- tin substituting for zinc near the interface of amorphous Al2O3 on amorphous InGaZn4O7, 3.7 Å into the amorphous InGaZn4O7 from interface 2, at a site bonded to 5 O: HISS (remark: one site in one model; shallow levels aren't counted) charge state stable throughout the band gap of amorphous InGaZn4O7 2 e
- interstitial Zn atom in the vicinity of the a-HfO2/a-InGaZn4O7 interface, 0.5 Å into the amorphous HfO2 from interface 2, bonded to 5 O at charge +2: TASK (remark: one site in one model; shallow levels aren't counted) charge state stable throughout the band gap of amorphous InGaZn4O7 2 e